First-principles data

* reaction Rh(EtCp)(chd)(g) + 39/4 O2(g) → Rh(s) + C6H6(g) + 7 CO2(g) + 11/2 H2O(g), chd: 1,3-cyclohexadiene: ωB97M(2) with measured sublimation enthalpies (remark: the same calculation in ωB97M-V missed its lab check) heat of reaction at 298 K (ΔH) -42.26 eV
* the reaction Ru(cod)(CO)3(g) + 2 CH3CH2OH(g) → Ru(s) + 2 CH3CHO(g) + 4 C2H4(g) + 3 CO(g), cod: 1,5-cyclooctadiene: ωB97M(2) with measured sublimation enthalpies (remark: the same calculation in ωB97M-V missed its lab check) heat of reaction at 298 K (ΔH) 4.65 eV
* the reaction Ir(MeCp)(cod)(g) + 14 NH3(g) → Ir(s) + 14 HCN(g) + 47/2 H2(g), cod: 1,5-cyclooctadiene: ωB97M-V with measured sublimation enthalpies (remark: this method missed its lab check) heat of reaction at 298 K (ΔH) 25.89 eV
* net reaction MoCl4(gas) + 2 HCHO(gas) → Mo(solid) + 2 CO(gas) + 4 HCl(gas): ωB97M(2) with measured sublimation enthalpies (remark: the same calculation in ωB97M-V missed its lab check) heat of reaction at 298 K (ΔH) -0.36 eV